First-principles data

Compound; Symmetry; Method; Remark; Result
monoclinic VSBr; P2₁/m; r2SCAN+rVV10; -; "unsigned quadrupole coupling constant (QCC) of S 5.58 MHz; highest NQR transition frequency for S 2.81 MHz; V_zz(Br) 7.22 ×10²¹ V/m²; asymmetry parameter of the electric field gradient at Br 0.34; unsigned quadrupole coupling constant (QCC) of Br 53.9 MHz; highest NQR transition frequency for Br 27.5 MHz"
monoclinic Ba₈IrAu₂Zn; P2/m; DFT (r2SCAN); -; N(E_F) with SOC 0.66 per eV per atom
TlCuHg2F8; P-1; r2SCAN+U; -; "ω_p 0.61 eV; Fermi velocity v_F (rms) 2.23 ×10⁵ m/s; interconnect figure of merit ρλ 335 ×10⁻¹⁶ Ω m²; ħω_p,min 0.19 eV; maximum plasma frequency 0.95 eV; figure of merit ρλ along the optimal transport axis 150 ×10⁻¹⁶ Ω m²"
hexagonal Ca₆PdSb₂; P-62m; r2SCAN+rVV10; -; total magnetic moment per atom 0.08 μ_B/atom
orthorhombic Sr₂InGe; Amm2; DFT (r2SCAN); -; "ω_p 2.21 eV; Fermi velocity v_F (rms) 4.70 ×10⁵ m/s; interconnect figure of merit ρλ 47.6 ×10⁻¹⁶ Ω m²; ħω_p,min 0.79 eV; maximum plasma frequency 3.52 eV; figure of merit ρλ along the optimal transport axis 19.0 ×10⁻¹⁶ Ω m²"
CsTlTeSe3; Cmcm; r2SCAN+rVV10; -; "average Cs Bader charge 0.81 e; average Tl Bader charge 0.55 e; average Te Bader charge 0.71 e; average Se Bader charge -0.69 e"
rhombohedral Zr₂Mn₃Ga; R-3m; DFT (r2SCAN); -; "V_zz(Zr) 2.28 ×10²¹ V/m²; asymmetry parameter of the electric field gradient at Zr 0.74; unsigned quadrupole coupling constant (QCC) of Zr 9.71 MHz; highest NQR transition frequency for Zr 2.68 MHz; V_zz(Mn) 3.26 ×10²¹ V/m²; asymmetry parameter of the electric field gradient at Mn 0.48"
MnPt6Sb; P4/mmm; r2SCAN + SOC; -; "magnetocrystalline anisotropy energy per unit volume 2.79 MJ/m³; magnetocrystalline anisotropy energy 2.2 meV per magnetic atom"
C7H8ClN3O4S2; P21; r2SCAN+rVV10; -; "average Bader volume of C 10.2 Å^3; average Bader volume of H 4.4 Å^3; average Bader volume of O 18.1 Å^3; average Bader volume of N 14.7 Å^3; average Bader volume of S 5.6 Å^3; average Bader volume of Cl 30.5 Å^3"
Ti2O3; Cm; r2SCAN+U; -; electron effective mass m* 1.80 m₀
orthorhombic Pd₃Sn₂; Ibam; DFT (r2SCAN); -; "interband part of Im ε(ω) at a photon energy of 3 eV 12; interband part of Im ε(ω) at a photon energy of 5 eV 5.8"
triclinic BaCa₂CuF₈; P-1; r2SCAN+U; -; "average Bader volume of Ba 23.6 Å^3; average Bader volume of Ca 12.0 Å^3; average Bader volume of Cu 11.4 Å^3; average Bader volume of F 15.1 Å^3"
benitoite-type KCaP₃O₉; -; DFT (r2SCAN); -; "average Bader volume of K 21.0 Å^3; average Bader volume of Ca 11.9 Å^3; average Bader volume of P 2.9 Å^3; average Bader volume of O 17.9 Å^3"
Fe2Pd8As; C2/m; DFT (r2SCAN); -; "ω_p 3.61 eV; Fermi velocity v_F (rms) 3.74 ×10⁵ m/s; interconnect figure of merit ρλ 16.9 ×10⁻¹⁶ Ω m²; ħω_p,min 3.45 eV; maximum plasma frequency 3.88 eV; figure of merit ρλ along the optimal transport axis 15.3 ×10⁻¹⁶ Ω m²"
monoclinic WO₂F; C2/c; r2SCAN+U shifted to the HSE06 gap; -; "direct absorption onset at α = 10 μm⁻¹ 1.71 eV; ideal solar conversion efficiency of a 0.5 micron thick PV cell without phonon-assisted absorption 0.1 %"
cubic Rb₂NbCl₆; Fm-3m; r2SCAN+rVV10; -; Nb magnetic moment 0.63 Bohr magnetons
cubic Ba₂PuTaO₆; Fm-3m; DFT (r2SCAN); -; "Pu-site μ_spin magnitude (incl. SOC) 4.08 Bohr magnetons; total m_s (with SOC) 4.84 μB per formula unit"
monoclinic TlPuCl₅; C2/c; r2SCAN+U; -; "occupation n_6s per Tl atom 2.0; barycentre of the filled part of the Tl 6s band referenced to the valence band edge E_v -2.69 eV; occupation n_6p per Tl atom 0.6; occupation n_6d per Pu atom 2.2; occupation n_5f per Pu atom 4.8; barycentre of the filled part of the Pu 5f band referenced to the valence band edge E_v -1.73 eV"
orthorhombic SrYCuTe₂S; Cmcm; hybrid DFT (HSE06); -; computed E_g 1.25 eV
Na4B2O5; C2/c; r2SCAN shifted to the HSE06 gap; -; "direct absorption onset at α = 1 μm⁻¹ 6.35 eV; computed absorption threshold measured from the band-gap energy 0.68 eV; direct absorption onset at α = 10 μm⁻¹ 7.54 eV; coefficient of direct absorption for 589 nm light 0.00 per μm; ideal solar conversion efficiency of a 0.5 micron thick PV cell without phonon-assisted absorption 0.0 %"
rhombohedral Ta₄MoSe₁₀; R3m; r2SCAN+rVV10; -; "ω_p 1.99 eV; Fermi velocity v_F (rms) 2.96 ×10⁵ m/s; interconnect figure of merit ρλ 38.3 ×10⁻¹⁶ Ω m²; ħω_p,min 0.20 eV; maximum plasma frequency 2.43 eV; figure of merit ρλ along the optimal transport axis 25.6 ×10⁻¹⁶ Ω m²"
triclinic CuHgH₂F₈; P-1; r2SCAN+rVV10; -; "net magnetization 0.029 T; spin polarization at the Fermi level -63 %"
monoclinic Fe₆Ga₂Al; C2/m; DFT (r2SCAN); -; incompressibility 156 GPa
hexagonal SrCu₂Ge; P6₃/mmc; DFT (r2SCAN); -; "unsigned quadrupole coupling constant (QCC) of Cu 32.1 MHz; highest NQR transition frequency for Cu 16.1 MHz; V_zz(Ge) 3.73 ×10²¹ V/m²; asymmetry parameter of the electric field gradient at Ge 0.00; unsigned quadrupole coupling constant (QCC) of Ge 17.7 MHz; highest NQR transition frequency for Ge 2.95 MHz"
tetragonal FeGeSbO₆; P4₂nm; r2SCAN+U; -; "largest local spin moment inside an integration sphere 4.03 Bohr magnetons; energy of the most stable non-altermagnetic spin configuration with respect to the most stable altermagnetic one -9.8 meV per magnetic atom"
rhombohedral Cs₄La₃BiS₈; R-3m; r2SCAN shifted to the HSE06 gap + SOC; -; "refractive index for 589 nm light polarised normal to the c axis 2.50; refractive index at 589 nm for light polarized along c 2.33"
MgPtZn2; Fm-3m; DFT (r2SCAN); -; N(E_F) 0.27 per eV per atom
cubic CaNi₄Sb₁₂; Im-3; DFT (r2SCAN); -; "L* 81; a* 0.00; CIE 1976 b* coordinate 0.00; C* 0.00"
orthorhombic PrNiGe; Pnma; DFT (r2SCAN); -; "bare intraband plasma frequency ħω_p 2.86 eV; unscreened plasma energy (minimum over polarisation directions) 2.59 eV; energy of the lowest-lying plasmon 14.84 eV; total solar absorptance of an opaque surface 51 %; daylight transmission at 10 nm thickness 31 %; width of the hyperbolic region 0.00 eV"
tetragonal Zr₂CuAg; P4mm; DFT (r2SCAN); metallic, and in good metals electrons carry most of the heat; "electronic part of the thermal conductivity at room temperature derived from the electrical resistivity via the W–F law 40 W/m-K; B/G ratio 2.38; longitudinal elastic wave velocity (v_l) 4.85 km/s; shear sound velocity 2.51 km/s; mean acoustic wave velocity 2.81 km/s; T_Debye 316 K; κ_ph,min 0.78 W/m-K"
orthorhombic Sr₄FeNbO₈; Cmmm; r2SCAN+U; -; "pressure coefficient of the band gap dE_g/dP -8.3 meV/GPa; computed volume deformation potential of the band gap a_V 1.08 eV; computed a_V (lowest direct gap) 1.11 eV; volume dependence of the magnetic moment, ∂ln m/∂ln V 0.04; incompressibility K 131 GPa"
orthorhombic KAgCO₃; Pcca; hybrid DFT (HSE06); -; "computed smallest direct band-gap energy E_g,dir 3.89 eV; computed band gap with SOC 3.77 eV"